The etch step *MoO + *F → MoOF(g) (the Mo is an adatom, and takes F from the terrace) on Mo(110) with 0.9×10¹⁴ F/cm² on its terrace (1.12 nm^2 surface supercell) was studied in RPBE//r2SCAN+rVV10 (remark: not checked against measurements; the open-shell product is less sure), where its reaction energy (to the separated products) equals 3.61 eV, its desorption energy of the gaseous product equals 4.05 eV and its desorption energy of the gaseous product (from its lowest adsorbed form found) equals 4.37 eV.
decomposition of adsorbed CHNC to adsorbed CH and adsorbed CN on the Ru(0001) surface was studied in rev-vdW-DF2 (remark: not checked against measurements), where its reaction energy (each species adsorbed separately) equals -0.89 eV.
the elementary step CHCHO* + O* → CHCO* + OH* on Rh(211) was studied in RPBE//rev-vdW-DF2 (remark: not checked against measurements), where its reaction energy (each species adsorbed separately) equals -0.43 eV.
Within ωB97M-V//r2SCAN+rVV10, the reaction Hf-O-H* + ZrCl4 → Hf-O-ZrCl3* + HCl (next cycle's ligand exchange; following O-H* + HfCl4 → O-HfCl3* + HCl and then O-HfCl3* + H2O → O-HfCl2(OH)* + HCl and then O-HfCl2(OH)* + H2O → O-HfCl(OH)2* + HCl and then O-HfCl(OH)2* + H2O → O-Hf(OH)3* + HCl; the grafted Hf is bonded to one O and one OH of the surface) on α-cristobalite SiO₂(101) with 4.9 single Si-OH groups per nm² (periodic surface cell, 1.63 nm²) (remark: not checked against measurements) is found to have a reaction energy (from the separated reactants to the separated products) of -0.62 eV, a reaction energy (from the separated reactants to the separated products, at the best site found) of -0.78 eV, a reaction energy (from the separated reactants to the adsorbed products, before desorption) of -0.90 eV and a desorption energy of the gaseous product of 0.28 eV.